DFT results

Task: estimate the GFN1-xTB (tight binding) result for B3 beryllium telluride (ε$_{biax}$ = +3.6% in the (110) plane).
Answer: volume 22.6 Å³/atom

Task: estimate the PBEsol result for Na$_{2}$HgO$_{2}$ (space group I4/mmm) (remark: doubtful).
Answer: shortest distance from Hg to its first shell of neighbours 1.972 Å and longest distance from Hg to its first shell of neighbours 1.972 Å

Task: estimate the r2SCAN result for Hf$_{2}$TiC$_{3}$ (space group P$\bar{3}$m1).
Answer: volume 11.7 Å³/atom

Q: What does r2SCAN give for beta-lithium antimonide (ε$_{biax}$ = -1.6% in the (001) plane)?
A: The hole mass (harmonic mean over directions) is 0.295 m_e, the energy relative to the unstrained cell is 1.994 meV/atom and the mean in-plane stress, positive in tension is -0.948 GPa.